Q: What does GGA-PBEsol give for MoSb (space group P-6m2)?
A: The formation enthalpy is 0.21 eV per atom.

Task: estimate the GGA-PBEsol result for CuAgAl2S4 (space group I-4).
Answer: formation enthalpy -0.79 eV per atom

Q: What does MS2 give for LiScAl6 (space group Fm-3m) (remark: doubtful: it includes the strain energy of another functional's geometry)?
A: The formation enthalpy is -0.28 eV per atom.

Q: What does MACE-MPA-0 (machine-learned potential) give for CaCS3 (space group R-3c) (remark: doubtful: it relaxed to a cell whose proportions differ from the given one's by over 8%)?
A: The formation enthalpy is -0.60 eV per atom.

Q: What does optB88-vdW give for Li2CuAs (space group P63/mmc)?
A: The formation enthalpy is -0.53 eV per atom.

Q: What does r²SCAN give for NbWAl6 (space group Cmmm)?
A: The formation enthalpy is -0.31 eV per atom.

Q: What does GGA-PBEsol give for SrAs2O6 (space group P-31m)?
A: The formation enthalpy is -1.90 eV per atom.

Task: estimate the SevenNet-0 (machine-learned potential) result for LaAuSn (space group P63mc).
Answer: formation enthalpy -0.88 eV per atom

Task: estimate the PET-OMat-S (machine-learned potential) result for WGeSi (space group P4/nmm).
Answer: formation enthalpy -0.12 eV per atom

Q: What does GGA-PBE give for InCu2Sb (space group P-6m2)?
A: The formation enthalpy is -0.02 eV per atom.

Q: What does MACE-MPA-0 (machine-learned potential) give for Heusler ScNi2Sn (space group Fm-3m)?
A: The formation enthalpy is -0.56 eV per atom.

Q: What does PET-OMAD-S (machine-learned potential) give for GaBNP (space group P3m1)?
A: The formation enthalpy is -0.48 eV per atom.

Q: What does GGA-PBEsol give for Ta3VC4 (space group Cmmm)?
A: The formation enthalpy is -0.62 eV per atom.

Q: What does r²SCAN+rVV10 give for LiYTe2 (space group R-3m)?
A: The formation enthalpy is -1.54 eV per atom.

Q: What does GGA-PBEsol give for CaTa2O6 (space group P-31m)?
A: The formation enthalpy is -3.07 eV per atom.

Task: estimate the MACE-MPA-0 (machine-learned potential) result for TiRuCN (space group P3m1).
Answer: formation enthalpy -0.37 eV per atom

Task: estimate the PW91 result for TiWAlC (space group P63mc).
Answer: formation enthalpy -0.52 eV per atom

Task: estimate the MACE-MPA-0 (machine-learned potential) result for CaCu5 (space group P6/mmm).
Answer: formation enthalpy -0.13 eV per atom

Q: What does MACE-MPA-0 (machine-learned potential) give for TaMoCN (space group P3m1)?
A: The formation enthalpy is -0.43 eV per atom.

When ZnO (P63mc) is measured, the formation enthalpy is -348.28 kJ/mol (298.15 K).
Q: What does GGA-PBE give for wurtzite ZnO (space group P63mc)?
A: The formation enthalpy is -1.42 eV per atom.

Q: What does GGA-PBE give for TiVMoC2 (space group R3m) (remark: doubtful: it includes the strain energy of another functional's geometry)?
A: The formation enthalpy is -0.54 eV per atom.

Q: What does GGA-PBEsol give for ZrPtGe (space group F-43m)?
A: The formation enthalpy is -1.04 eV per atom.

Q: What does PET-OMAD-S (machine-learned potential) give for TiAl2 (space group Cmcm)?
A: The formation enthalpy is -0.36 eV per atom.

Task: estimate the LDA result for Ru2CuNi (space group P3m1).
Answer: formation enthalpy 0.13 eV per atom